Simulation summary

[rev-vdW-DF2] CH2CH2I on C2H5/Ru(0001) at a precoverage of 4.9 C2H5/nm², 1.02 nm² cell (remark: an adsorbed state may be short-lived; the layer has a lower arrangement that the search missed; the search may have missed a lower arrangement of the layer): shortest C–Ru bond length between adsorbate and surface = 2.21 Å, shortest H–Ru bond length between adsorbate and surface = 1.94 Å, shortest I–Ru bond length between adsorbate and surface = 2.69 Å, length of the longest C-H bond within the adsorbed species = 1.15 Å, d(C–C) in the adsorbate = 1.50 Å, r(C–I) within the adsorbate = 2.25 Å